Calculated properties

- SrLi₂Te₂ in I4/mmm, No. 139: PET-OMAD-S (machine-learned potential) formation enthalpy -1.24 eV/atom
- In₄N₂PSb in P3m1, No. 156, (0001) in-plane biaxial strain of -3%: r2SCAN meta-GGA (remark: without LO-TO splitting) highest phonon wavenumber at q = 0 (without LO–TO splitting) 509 cm-1
- B2 RhAl in Pm3̄m, No. 221: DFT (PBEsol) total EPC strength λ 0.115, electron mean free path (EMFP) at 300 K 55.75 nm
- In₃AlN₃Sb in P3m1, No. 156, at the lattice parameters of In₃AlN₃As: HISS density of states N(E) averaged over approximately E_F ± 0.2 eV 0.122 states/eV per atom